Computed values

r²SCAN on r²SCAN+rVV10 geometries gives intact adsorbed NH on hydroxylated monoclinic HfO$_{2}$(-111) surface (2.3 terminal OH/nm², 2.3 bridging OH/nm²) (adsorption density 0.76 nm⁻²) a vacuum-level shift upon adsorption (vs. the adsorbate-free surface) of -0.32 eV.
r²SCAN on r²SCAN+rVV10 geometries predicts that the adsorbed product of the step O-SiHMe(OEt)* + H2O → O-SiHMe(OH)* + EtOH (earlier: SiHMe(OEt)2 binds at O-H and loses OEt as EtOH) on amorphous SiO$_{2}$ with 4.1 OH groups/nm² (adsorption density 0.69 nm⁻²) (remark: one small patch, and a learned potential made the glass; the surface is metastable, as it has a lower form; the product may have lower forms) has a vacuum-level shift upon adsorption (vs. the adsorbate-free surface) of 0.10 eV.